DFT results

[MACE-MPA-0 (machine-learned potential)] fluorite-type MgF2 in Fm-3m: B0 = 99 GPa [lab value: MgF2 (rutile, P42/mnm): bulk modulus = 99.63 GPa (single crystal, 298 K, isothermal, Hill average from single-crystal constants, ultrasonic pulse)]
[GFN1-xTB (tight binding)] Ti2SSe3 in P3m1 (remark: doubtful: it relaxed to a cell whose proportions differ from the given one's by over 8%): frequency of the lowest Γ-point optical mode (negative values denote imaginary frequencies) = -35.38 cm^-1